Simulation summary

formula  symmetry  case  theory  remark  result
reaction TiCpCl3* → TiCl3* + (Cp)* on Al-terminated γ-TiAl(110) precovered with 7.3 CH3 per nm²  -  simulation cell of 1.37 nm² in the surface plane  harmonic transition-state theory on optB88-vdW//rev-vdW-DF2  the same calculation in rev-vdW-DF2 missed its lab check on clean surfaces' barriers; the surface itself rearranges; the layer rearranges into a lower form than its reference; the saddle has no imaginary mode on a rigid slab; the program warned about an electronic state; counts from the reactant's rearranged layer; a lower path may have been missed; DFT didn't follow the whole path; may be too fast, as any rise to the separated fragments isn't counted  200 °C forward rate constant, log10(k/s⁻¹) -4.2; 300 °C forward rate constant, log10(k/s⁻¹) -1.0; 400 °C forward rate constant, log10(k/s⁻¹) 1.1
wurtzite ZnO  P63mc  N on O's site next to a vacancy of Zn, net spin 2 μB at charge -1 and 1 μB at charge -2  DFT-HSE06  one charge is never the lowest (negative U)  (2-/-) double acceptor level above the valence band 1.44 eV; (2-/-) double acceptor level below the conduction band 1.10 eV
otherwise pristine GaP(110) surface  -  reaction AsH2C(CH3)3(g) + CH3* → AsHC(CH3)3* + CH4(g) (exchange with a surface group; the molecule's H atom bonds to the surface group's C atom, and the rest of the molecule stays on the surface) at a surface Ga atom, next to one H-capped P atom, supercell area 1.25 nm²  r2SCAN+rVV10  -  change in outward dipole moment per cell from the initial surface to the transition state 0.45 e Å; difference in surface-normal dipole per cell, reacted surface without any gaseous product minus the step's starting surface (positive towards the vacuum) 0.06 e Å
intermediate in the aqueous cleavage of the Si-F bond of Si(OH)3-F by acid hydrolysis with H3O⁺  -  2 further explicit waters, etchant at 1 mol/L, associative path; at this point: adduct  ωB97M-V/SMD//B3LYP-D4  -  Si-F Wiberg bond order (bond to the leaving group) 0.53; intrinsic atomic orbital (IAO) charge on the Si center 1.95 e; IAO partial charge of the leaving fluorine atom -0.64 e
interstitial O near the a-HfO2/a-In2O3 interface  -  within amorphous HfO2, 3.1 Å off interface 1, attached to 3 Hf in charge state q = 0, to 3 Hf in charge state q = -2  TASK  one site in one model; one charge is only metastable; includes a wider rearrangement of the stack; the defect moves or rebonds away from this site; not converged with the cell's size; its depth differs with its charge; the same calculation in HSE06 missed its lab check  -1/-2 trap level above the valence band edge of amorphous In2O3 -0.01 eV
N_O point defect close to the interface of amorphous Al2O3 on amorphous InGaZn4O7  -  1.0 Å into the amorphous InGaZn4O7 from interface 1, at a site bonded to 1 Al + 2 Ga + 1 Zn, Fermi level at the VBM of amorphous InGaZn4O7, against N2 molecules and O2 molecules  DFT-HSE06  one site in one model; includes a wider rearrangement of the stack; not converged with the cell's size; not checked against measurements  defect formation energy E_f for q = +4 -0.05 eV
bulk diffusion of Be in fcc Rh  -  -  RPBE  the same calculation in r2SCAN missed its lab check  Be–V pair migration energy (Rh sites) 1.10 eV; migration barrier of the Be interstitial or interstitialcy 2.13 eV
N_O point defect close to the interface of amorphous Al2O3 on amorphous InGa3Zn2O8  -  d = 0.2 Å from interface 1 into a-InGa3Zn2O8, first shell 1 Al / 1 Ga / 1 Zn  DFT-r2SCAN  one site in one model; a nearby site is lower; a lower state of another sort isn't counted; includes a wider rearrangement of the stack; not converged with the cell's size; an unsure charge correction; its depth differs with its charge; the same calculation in HSE06 missed its lab check  effective U for charge state +4 0.67 eV